First-principles data

formula & method & d_Al–Cl of the adsorbed species [Å] \\
\hline
Al(N(CH$_{3}$)$_{2}$)Cl$_{2}$ adsorbed on Al/Ru-terminated RuAl(110) & rev-vdW-DF2 & 2.21 \\